Computed values

A surface Ru atom (bonded to 2 H and 9 Ru, and to S of the adsorbate; 0.1 Å above the adsorbate-free surface's top heavy atom; one of 2 alike) beside intact adsorbed SO2 on Ru(0001), with a full layer of H in fcc hollows (coverage 0.99 per nm²) was studied in PBEsol ΔSCF on r²SCAN+rVV10 geometries (remark: a bond of the surface opens), where its Ru 3d5/2 core-level binding energy (CLBE, Fermi-level reference, aligned to one measured peak) equals 279.79 eV and its Ru 3d5/2 binding energy shift relative to the substrate peak equals -0.20 eV.